First-principles data

- orthorhombic Zr5Mn4Ga (Pmmm): r²SCAN electronic density of states at the Fermi level N(E_F) 0.71 per eV per atom